Calculated properties

orthorhombic TaNiSe5 [Cmcm] was studied in r2SCAN+rVV10, where its ρλ product along the least favorable axis equals 305 ×10⁻¹⁶ Ω m².
Within DFT-r2SCAN, tetragonal W2Ir9Pt [P4/mmm] is found to have a ρλ product along the least favorable axis of 19.6 ×10⁻¹⁶ Ω m².
orthorhombic VIr [Cmmm] was studied in DFT-r2SCAN, where its ρλ product along the least favorable axis equals 22.2 ×10⁻¹⁶ Ω m².
orthorhombic Sr6In5Sn [Cmmm] was studied in DFT-r2SCAN, where its ρλ product along the least favorable axis equals 21.8 ×10⁻¹⁶ Ω m².
Within DFT-r2SCAN, orthorhombic AgBiZnO4 [Imma] is found to have a ρλ product along the least favorable axis of 489 ×10⁻¹⁶ Ω m².
hexagonal MoRhP2 [P63/mmc] was studied in DFT-r2SCAN, where its ρλ product along the least favorable axis equals 13.7 ×10⁻¹⁶ Ω m².
Within DFT-r2SCAN, tetragonal NbVMoRu [P4mm] is found to have a ρλ product along the least favorable axis of 15.9 ×10⁻¹⁶ Ω m².
tetragonal FePt2Cu [P4/mmm] was studied in DFT-r2SCAN, where its ρλ product along the least favorable axis equals 13.6 ×10⁻¹⁶ Ω m² and its spin polarisation of the current equals 31 %.
Within DFT-r2SCAN, orthorhombic MgMnB4 [Pbam] is found to have a ρλ product along the least favorable axis of 153 ×10⁻¹⁶ Ω m².
Ti2Ni2Pd2InAl [P-4m2] was studied in DFT-r2SCAN, where its ρλ product along the least favorable axis equals 11.8 ×10⁻¹⁶ Ω m².
Within r2SCAN+rVV10, trigonal arsenic [P-3m1] is found to have a ρλ product along the least favorable axis of 96.5 ×10⁻¹⁶ Ω m².
tetragonal Ba2PdAu3In4 [P-4m2] was studied in DFT-r2SCAN, where its ρλ product along the least favorable axis equals 27.4 ×10⁻¹⁶ Ω m².
La2Ag [P4/mmm] was studied in DFT-r2SCAN, where its ρλ product along the least favorable axis equals 33.1 ×10⁻¹⁶ Ω m².
orthorhombic Sc4GaGeO [Cmcm] was studied in DFT-r2SCAN, where its ρλ product along the least favorable axis equals 56.4 ×10⁻¹⁶ Ω m² and its spin polarisation of the current equals 32 %.
YCo9Al2 [P4/mbm] was studied in DFT-r2SCAN, where its ρλ product along the least favorable axis equals 19.6 ×10⁻¹⁶ Ω m² and its spin polarisation of the current equals 67 %.
Within DFT-r2SCAN, Ba2AuZn3Al4 [P-4m2] is found to have a ρλ product along the least favorable axis of 24.5 ×10⁻¹⁶ Ω m².
Within DFT-r2SCAN, orthorhombic LaPtZnGa2 [Imm2] is found to have a ρλ product along the least favorable axis of 18.6 ×10⁻¹⁶ Ω m².
Within DFT-r2SCAN, tetragonal Zr5SnGe2 [I4/mcm] is found to have a ρλ product along the least favorable axis of 27.7 ×10⁻¹⁶ Ω m².
Within DFT-r2SCAN, tetragonal Zr10MoBi5 [I422] is found to have a ρλ product along the least favorable axis of 49.7 ×10⁻¹⁶ Ω m².
Within DFT-r2SCAN, tetragonal Sr5Si3 [I4/mcm] is found to have a ρλ product along the least favorable axis of 508 ×10⁻¹⁶ Ω m².
Within DFT-r2SCAN, orthorhombic ScRh2Sn2 [Pmmn] is found to have a ρλ product along the least favorable axis of 45.8 ×10⁻¹⁶ Ω m².
Within DFT-r2SCAN, Zn5Ga [P-62m] is found to have a ρλ product along the least favorable axis of 12.0 ×10⁻¹⁶ Ω m².
Within DFT-r2SCAN, rhombohedral LaAu8Bi3 [R3m] is found to have a ρλ product along the least favorable axis of 44.1 ×10⁻¹⁶ Ω m².
Within DFT-r2SCAN, CoGa4 [R-3m] is found to have a ρλ product along the least favorable axis of 32.2 ×10⁻¹⁶ Ω m².
Within DFT-r2SCAN, orthorhombic Nb6PtC4 [Cmcm] is found to have a ρλ product along the least favorable axis of 31.7 ×10⁻¹⁶ Ω m².
La5Zr3N8 [R-3m] was studied in DFT-r2SCAN, where its ρλ product along the least favorable axis equals 18.3 ×10⁻¹⁶ Ω m².
Gd2Rh5B4 [Fmmm] was studied in DFT-r2SCAN, where its ρλ product along the least favorable axis equals 33.6 ×10⁻¹⁶ Ω m² and its spin polarisation of the current equals 34 %.
tetragonal Hf2TiPt9 [P4/mmm] was studied in DFT-r2SCAN, where its ρλ product along the least favorable axis equals 74.3 ×10⁻¹⁶ Ω m².
monoclinic Ca2LaCo4Ga2 [C2/m] was studied in DFT-r2SCAN, where its ρλ product along the least favorable axis equals 44.0 ×10⁻¹⁶ Ω m² and its spin polarisation of the current equals 63 %.
orthorhombic La2FeIrSi4 [Amm2] was studied in DFT-r2SCAN, where its ρλ product along the least favorable axis equals 57.5 ×10⁻¹⁶ Ω m².
tetragonal NiPtNbO6 [P42nm] was studied in r2SCAN+U, where its ρλ product along the least favorable axis equals 83.0 ×10⁻¹⁶ Ω m² and its spin polarisation of the current equals -69 %.
hexagonal DyAgPb [P63mc] was studied in DFT-r2SCAN, where its ρλ product along the least favorable axis equals 133 ×10⁻¹⁶ Ω m².